Computed values

Crystal  Space group  System  Theory  Remark  Result  experimental value
VBiO5  C2/c  -  DFT (PBEsol)  doubtful  static dielectric constant ε0 14  -
Sr4HfPbO8  P2/m  -  mBJ  -  electron effective mass 0.89 mₑ  -
W2Ru  P4/mmm  -  r2SCAN meta-GGA  -  mean atomic volume 15 A^3/atom  -
PtCoO2  R-3m  -  vdW-DF-C09  without LO-TO splitting  highest phonon wavenumber at q = 0 (without LO–TO splitting) 706 cm⁻¹  highest zone-centre phonon = 728 cm⁻¹ (delafossite, A1g, highest of Raman-active modes only, Raman scattering)
ordered Ge0.25Si0.75  P-4m2  -  r2SCAN meta-GGA  -  mean atomic volume 21 A^3/atom  -
Ti3Si4C7  R3m  under biaxial strain of -2% in the (10-10) plane  r2SCAN meta-GGA  -  static dielectric constant ε0 17  -
CaLaRu2Sn2  P4mm  under biaxial strain of +4.5% in the (001) plane  r2SCAN meta-GGA  -  mean atomic volume 26 A^3/atom  -
MgGa2S3Se  P1  -  r2SCAN meta-GGA  -  frequency of the lowest Γ-point optical mode (negative values denote imaginary frequencies) 98.91 cm⁻¹; one-third of the trace of the high-frequency dielectric tensor 5.071; long-wavelength index of refraction (isotropic average) 2.252  -